Computed values

- H_i near the SiO2/Si0.5Ge0.5(001) interface, Si0.5Ge0.5 coherently strained to Si, 0.4 Å into the amorphous SiO2 from interface 2, bonded to 1 Si at charge +1, bonded to 1 Si at charge -1: TASK (remark: one site in one model; includes a wider rearrangement of the stack; its rebonding leaves an atom further out short of a bond; its depth differs with its charge; the same calculation in HSE06 missed its lab check) +1/0 trap level above the Si0.5Ge0.5 valence band edge 0.01 eV